DFT results

compound, symmetry, theory, net magnetization [μB per atom]
Mn3Nb2Ru3, Cmmm, PBEsol, 0.86